{"compound": "amorphous InGaZnO4 of low density (5.53 g/cm³)", "system": "In atom (neighbours O at 2.15, 2.15, 2.18, 2.22, 2.30 and 2.45 Å; H at 2.15 Å; nearest metal Zn at 2.93 Å; 2.15 Å from the defect) at interstitial H (charge 0; as H on metal; nearest metals Zn at 1.8 Å, In at 2.2 Å, In at 3.0 Å, Zn at 3.1 Å and Zn at 3.3 Å)", "method": "HSE06 on r²SCAN geometries", "remark": "a learned potential made the glass; the structure isn't a minimum in HSE06; this form is never the stable one in HSE06", "s-projected atomic spin population (PAW sphere) [electrons]": -0.007, "atomic p spin population (PAW sphere) [electrons]": -0.001, "d contribution to the atomic spin moment inside the PAW sphere [electrons]": 0.007}
{"compound": "α-cristobalite SiO2(101) with 4.9 single silanols per nm²", "system": "C atom (in C6H17HfN2O; bonded to 3 H and N; 3.9 Å above the adsorbate-free surface's top heavy atom) of the adsorbed product of the step O-Hf(NEtMe)3* + H2O → O-Hf(NEtMe)2(OH)* + HNEtMe (earlier: Hf(NEtMe)4 binds at O-H and loses NEtMe as HNEtMe), coverage 0.61 per nm²", "method": "PBEsol ΔSCF on r²SCAN+rVV10 geometries", "remark": "not checked against measurements; the product may have lower forms", "C 1s core-level shift relative to C bonded to 3 H and one N in gas-phase Hf(NEtMe)4 [eV]": -0.11}
{"compound": "bare monoclinic ZrO2(-111)", "system": "ordered monolayer of the phosphonic acid C8H19O3P (R-PO(OH)2 → RPO3H* + H*, R = octyl, H* on a surface anion)", "method": "r²SCAN+rVV10 on rev-vdW-DF2 geometries", "remark": "not checked against measurements; a small difference, which magnifies errors; at one density or more, a proton has passed between the heads, so the equation gives their average form; at one density or more, protons moved, so the layer isn't quite the equation's product", "incremental reaction energy per added molecule (2.25 → 4.51 nm⁻², negative if exothermic) [eV]": -2.5}
{"compound": "amorphous Ta2O5 with 4.7×10¹⁴ OH/cm²", "system": "reaction O-H* + HfCl4 → O-HfCl3* + HCl at a full inhibitor layer of (dimethylamino)trimethylsilane (bound by SiMe3(NMe2) + H* → SiC3H9* + C2H7N; 3.9 per nm²), less one molecule per cell,, 1.27 nm² cell", "method": "r²SCAN+rVV10", "remark": "not checked against measurements; one patch of a glass that a learned potential made; the slab has a lower form", "ETS relative to the separated reactants [eV]": 0.14, "transition-state energy relative to the adsorbed state [eV]": 1.00, "shift of the transition-state energy by the inhibitor, inhibited less uninhibited surface, each at its best site [eV]": 1.52, "reaction energy with the products still adsorbed, referenced to the separated reactants [eV]": 0.06, "net reaction energy with reactants and products at infinite separation [eV]": -0.23}
{"compound": "amorphous HfO2 with 6.7 OH per nm²", "system": "Cl atom (bonded to Hf of the surface) of reacted Si(nPr)Cl3 (split into C3H7Cl2Si (on O) and Cl (on Hf)), coverage 0.84 per nm²", "method": "r²SCAN ΔSCF on r²SCAN+rVV10 geometries", "remark": "not checked against measurements; one small patch, and a learned potential made the glass; other products may be lower", "core-level Cl 2p3/2 binding-energy shift (relative to Cl bonded to Si in gaseous Si(nPr)Cl3) [eV]": -3.38, "initial-state part of the Cl 2p3/2 shift (relative to Cl bonded to Si in gaseous Si(nPr)Cl3) [eV]": -2.09, "final-state (screening) part of the Cl 2p3/2 shift (relative to Cl bonded to Si in gaseous Si(nPr)Cl3) [eV]": -1.29}
{"compound": "gas-phase protolysis Mo(CH2CHCH2)Cp(CO)2 + HCOOH → Mo(HCOO)Cp(CO)2 + CH3CHCH2", "method": "PBE0-D3(BJ)//ωB97X-D3(BJ)", "remark": "the same calculation in ωB97M-V missed its lab check on activation energies; a lower saddle may exist", "activation enthalpy ΔH‡ at 298 K for the singlet pathway from isolated reactants [kJ/mol]": 113.8}
{"compound": "rutile TiO2 with 1 Y for Ti and 1 F for O in 16 formula units", "system": "lowest arrangement found, stress-free, space group Cm", "method": "HSE06 on r²SCAN+rVV10 geometries", "remark": "not checked against measurements; the rutile cell can't hold a distortion that may lower it", "calculated bandgap [eV]": 3.47}
{"compound": "hexagonal Ru", "space_group": "#194", "system": "interstitial N atom", "method": "RPBE", "remark": "not checked against measurements", "ΔEf relative to the most stable N site [eV]": 0.00}